| Formula | System | Method | Remark | Result |
|---|---|---|---|---|
| amorphous Si3N4 with 4.3 NH2 and 4.3 NH per nm² | band of the antisymmetric Si-N stretch of NH bonded to two Si (one mode per cell), 1.2 nm² cell | rev-vdW-DF2 | one small patch, and a learned potential made the glass | average length of the stretching bonds 1.704 Å |
| α-cristobalite SiO2(101) with 4.9 single silanols per nm² | band of the Si-O stretch of O bonded to Ru and Si (mixed with the motion of the slab's own bonds; one mode per cell) at the reacting site after the step O-H* + RuCp2 → O-Ru(C5H5)* + CpH, 1.6 nm² cell | rev-vdW-DF2 | the product may have lower forms | average length of the stretching bonds 1.605 Å |
| hydroxylated α-Al2O3(0001) surface with 15.3 bridging OH groups per nm² | band of the O-H stretch of weakly hydrogen-bonded OH bonded to two Al (mixed with the O-H stretch of hydrogen-bonded OH bonded to two Al; one mode per cell) at the reacting site after the step O-H* + SiMe3Cl → O-SiMe3* + HCl, simulation cell of 1.4 nm² | rev-vdW-DF2 | the product may have lower forms | average length of the stretching bonds 0.969 Å |
| hydroxylated monoclinic HfO2(-111), with 2.3 terminal OH and 2.3 bridging OH per nm² | band of the Hf-O stretch of OH bonded to Hf (mixed with the motion of the slab's own bonds; one mode per cell) at the reacting site before the step O-H* + HfBr4 → O-HfBr3* + HBr, 1.3 nm² cell | rev-vdW-DF2 | - | average length of the stretching bonds 2.050 Å |
| bare AlN(10-10) | band of the antisymmetric N-C stretch of CH3 bonded to N (mixed with the skeletal bend at Al bonded to four N; one mode per cell) at the reacting site after the step SiMe3(NMe2) → SiMe3* + NMe2*, simulation cell of 0.9 nm² | r²SCAN+rVV10 | the product may have lower forms | average length of the stretching bonds 1.446 Å; interatomic force constant along the bond axis, from the Cartesian Hessian 20.6 eV/Å²; relative contribution of the named vibration to the band 59 % |
| otherwise H-covered Si(110) | band of the Si-H stretch of SiH bonded to Ge and two Si (one mode per cell) at the reacting site after the step Cl* + H* → HCl(g) (at two bonded surface atoms (Si-Cl and Ge-H)), 1.3 nm² cell | DFT (PBEsol) | the product may have lower forms | average length of the stretching bonds 1.512 Å |
| pristine Ge(001)(2×1) | band of the Si-Si stretch of SiH3 bonded to Si (one mode per cell) at the reacting site after the step Si2H6(g) → Si2H5* + H* (at neighbouring atoms of two dimers in one row (bare Ge and bare Ge)), simulation cell of 2.6 nm² | rev-vdW-DF2 | the product may have lower forms | average length of the stretching bonds 2.347 Å |
| bare Cu(111) surface | band of the C-H stretch of CH bonded to two C (4 modes per cell) at the reacting site after the step aniline → NHPh* + H* (aniline dissociates at a bond to H), simulation cell of 0.9 nm² | DFT (PBEsol) | the product may have lower forms | average length of the stretching bonds 1.096 Å |